Computed values

Within SevenNet-l3i5 (machine-learned potential), a (1 1 0) slab of zinc(II) oxide (ZnO) [#108] (slab thickness = 13.5 Å) is found to have a surface energy of 0.86 J m⁻².
L12 FePd3 [Pm-3m] was studied in PBEsol (remark: doubtful), where its ⟨vF⟩ equals 2.740 10⁵ m/s.
Within PBEsol+DMFT, ScPtPdZn (1 0 0) [#119] (slab thickness = 6.1 Å) is found to have a calculated energy gap of 0.00 eV.
The Nb_Zr defect in ordered Hf0.5Zr0.5Zn [#123] (1 in every 8 substituted) was studied in r2SCAN, where its lattice parameter a equals 3.290 Å, its unit-cell parameter c equals 6.585 Å, its mean dopant-site bond length (CN = 8) equals 2.864 Å and its volumetric strain based on volume per atom equals -0.888 %.